Calculated properties

Zn<sub>4</sub>CdSSe<sub>4</sub> in Cm, substitutional antimony impurity at the zinc site (site 1 of 4), 1 in 12
functional: DFT-PBEsol
substitution energy: 2.43 eV